Calculated properties

At the HSE06 level, IrCdRbBr<sub>4</sub>Cl<sub>2</sub> [C2] shows a calculated bandgap of 3.35 eV.

At the PBEsol level, Li<sub>6</sub>PO<sub>5</sub>I [F-43m] (in the Li<sub>6</sub>PO<sub>5</sub>Br lattice) shows a calculated bandgap of 5.46 eV.

At the optB88-vdW level, SrCsH<sub>2</sub>F [P4/mmm] (in the CsCaH<sub>2</sub>F lattice) shows a calculated bandgap of 2.51 eV.

According to PBEsol, Be2Nb [P6/mmm] has a calculated bandgap of 0.00 eV. In the lab, Be2Nb (cubic, Fd-3m) shows a band gap of 0 eV (a metal, no gap).